Computed values

Compound	Space group	System	Functional	Remark	Result
Fe3Se4S2	Pm, no. 6	-	DFT (r2SCAN)	-	r2SCAN phonon thermal conductivity in the a direction at 300 K from Boltzmann transport theory 15.06 W/m·K; lattice thermal conductivity along the b axis at 300 K (BTE, r2SCAN) 24.70 W/m·K; r2SCAN BTE lattice thermal conductivity along c at 300 K 13.52 W/m·K; mean free path above which phonons carry half of the heat at 300 K (Boltzmann transport, r²SCAN) 56.5 nm; average lattice thermal conductivity κL at 300 K without isotope scattering (Boltzmann transport equation, r2SCAN) 19.45 W/m·K; Γ_4ph/Γ_total of heat-carrying phonons (r2SCAN, 300 K) 2.98 %
AgMg2InS4	Pmn2_1, no. 31	-	DFT (r2SCAN)	-	bulk modulus 59 GPa
LiBa2Sn6	Cmmm, no. 65	-	DFT (r2SCAN)	-	shear modulus μ 16 GPa; elastic modulus (E) 42 GPa
MgZnTeS	R3m, no. 160	-	r2SCAN+rVV10	-	calculated density 4.06 g/cc; energy relative to the most stable decomposition products 80 meV/atom; cohesion energy 3.31 eV per atom
Cu2CdSiTeSe3	Cm	-	DFT (r2SCAN)	-	bulk modulus 63 GPa
SmAgIn2	I4/mmm, no. 139	-	DFT (r2SCAN)	-	shear modulus μ 36 GPa; elastic modulus (E) 91 GPa
K2Zn3Se4	Ibam, no. 72	-	hybrid DFT (HSE06)	-	HSE06 conduction-band complexity factor 1; HSE06 conduction-band effective mass in the light-mass direction 0.21 m0; largest principal electron effective mass (HSE06) 0.23 m0; min[E_CB2(k) − E_CB1(k)] for k near the CBM (HSE06) 1.02 eV; assured n-type complexity factor calculated with the HSE06 hybrid functional 0.96; assured electron density-of-states effective mass (HSE06) 0.22 m0
K2Sb4S7	C2/c, no. 15	-	r2SCAN+rVV10	-	r2SCAN phonon thermal conductivity in the a direction at 300 K from Boltzmann transport theory 0.72 W/m·K; lattice thermal conductivity along the b axis at 300 K (BTE, r2SCAN) 0.55 W/m·K; r2SCAN BTE lattice thermal conductivity along c at 300 K 0.77 W/m·K; mean free path above which phonons carry half of the heat at 300 K (Boltzmann transport, r²SCAN) 12.9 nm; average lattice thermal conductivity κL at 300 K without isotope scattering (Boltzmann transport equation, r2SCAN) 0.67 W/m·K; four-phonon scattering fraction for heat-carrying modes at 300 K from the Boltzmann transport equation with r2SCAN 12.6 %
InAlS3	P6_1, no. 169	-	r2SCAN+rVV10	-	atomic volume 23.2 Å³ per atom
Sr2Rh6P5	I4/mmm	-	phonons alone in r2SCAN, at 300 K	-	electron MFP at 300 K from r²SCAN 6.3 nm
GdFe2Ge2	I4/mmm	-	DFT (r2SCAN)	the magnetic order is undecided	net magnetization 2.47 μB/atom
Sr2Zn7	R-3m, no. 166	-	DFT (r2SCAN)	-	atomic volume 19.5 Å³ per atom
Zr6N5	C2/m, no. 12	-	DFT (r2SCAN)	-	633 nm reflectivity 67 %; absolute reflectance anisotropy between polarizations at 633 nm 3 points; mean interband contribution to Im ε between 800 and 2500 nm 45.9; average C_abs/V of a small sphere in water (λ = 700–1350 nm) 4.6 μm² per μm³; average C_abs/V of a small sphere in water (λ = 400–700 nm) 25.7 μm² per μm³
CoPt2Al4	R-3m, no. 166	wavelength: 633, thickness: 10	DFT (PBEsol)	-	average C_abs/V of a small sphere in water (λ = 400–700 nm) 19.0 μm² per μm³; average C_abs/V of a small sphere in water (λ = 700–1350 nm) 4.9 μm² per μm³; mean interband contribution to Im ε between 800 and 2500 nm 31.6
Rh2UO6(110) surface	P4_2/mnm, no. 136	-	DFT (r2SCAN)	-	ionization potential 5.56 eV
Ge3Sb4O12(110) surface	I-43d, no. 220	-	DFT (r2SCAN)	-	E_surf 0.68 J/m^2